interface between a-Ti0.8Y0.2O1.9 and silicon; r2SCAN (remark: a learned potential made the glass; this method failed its lab check); insulator density: 3.843 g/cm³; insulator's optical permittivity: 4.634
tetragonal niobium phosphide (001) grown on hexagonal rhodium monotelluride (10-10); r2SCAN+rVV10 (remark: the work of separation and contact potential missed their lab checks); work of separation: 1.13 J/m²; contact potential: -0.22 eV
amorphous W0.6Ni0.23Mo0.17; r2SCAN (remark: a learned potential made the glass); Young's modulus: 172.202 GPa
V3OF11 in P-1; r2SCAN+U+rVV10; energy above hull: 13 meV/atom
Ho3Al5O12 in Ia-3d; r2SCAN; hole polaron mass: 9.7 m_e
K3OI in Pm-3m, F on O's site, in the growth that favours it most; r2SCAN+rVV10 with HSE06 band edges (remark: further charges may be stable); formation energy with Fermi level at valence band top (charge +1): -1.49 eV; formation energy with Fermi level at valence band top (charge 0): 0.81 eV
C16H24AgKN4O12 in I4/m, holes; HSE06 with spin–orbit coupling (remark: The holes are so heavy that they may hop rather than move in bands, which the calculation assumes); Seebeck coefficient at 300 K (doping 1e+18 per cm³): 681 μV/K; Seebeck coefficient at 300 K (doping 1e+19 per cm³): 483 μV/K; Seebeck coefficient at 300 K (doping 1e+20 per cm³): 284 μV/K; Seebeck coefficient at 300 K (doping 1e+21 per cm³): 77 μV/K
G-lanthanum pyrosilicate in #14, p-type transport; r2SCAN with spin–orbit coupling (remark: The holes are so heavy that they may hop rather than move in bands, which the calculation assumes); highest power factor over relaxation time (300 K): 7.6 ×10¹⁰ W/(m K² s); highest power factor over relaxation time (600 K): 7.7 ×10¹⁰ W/(m K² s)
interface between a-Al0.7Si0.3O1.65 and gallium nitride; r2SCAN (remark: a learned potential made the glass); insulator density: 2.523 g/cm³; insulator's optical permittivity: 2.377
Pr6RhBr10 in #2; r2SCAN+rVV10; nearest neighbours (Pr–Rh): 2.74 Å; nearest neighbours (Pr–Br): 2.91 Å
interface between a-Nb0.9Zr0.1O2.45 and 1L tungsten disulfide; r2SCAN (remark: a learned potential made the glass; this method failed its lab check); insulator density: 4.006 g/cm³; insulator's optical permittivity: 4.202
AuSnSe2 in #166; r2SCAN; field gradient Vzz (Au): 2.16 ×10²¹ V/m²; field gradient's asymmetry (Au): 0.00; quadrupole coupling size (Au): 28.6 MHz; highest NQR line (Au): 14.3 MHz
gamma-BIBO in #14, boron self-interstitial; HSE06; transition level above valence band (+3/+1): 3.26 eV; transition level below conduction band (+3/+1): 1.68 eV
YCu3S3 in #148; GW (G0W0@r2SCAN); calculated band gap: 2.3 eV [observed: YCu3S3 (trigonal, P-3): band gap 1.78 eV (conductivity)]
Y4RuIr2 in R-3m; r2SCAN; field gradient Vzz (Ir): -2.23 ×10²¹ V/m²; field gradient's asymmetry (Ir): 0.00
Cu2AuIn in #59; r2SCAN; quadrupole coupling size (Au): 24.9 MHz; highest NQR line (Au): 13.0 MHz